Computed values

crystal  method  modulus of elasticity in shear (isotropic) [GPa]  orientation-averaged Young's modulus [GPa]  Poisson's ratio of a randomly oriented polycrystal  stiffness matrix element C11 [GPa]  stiffness matrix element C12 [GPa]  stiffness matrix element C13 [GPa]
skutterudite CoAs3  vdW-DF3-opt2  86.7  209  0.205  252  51.2  51.2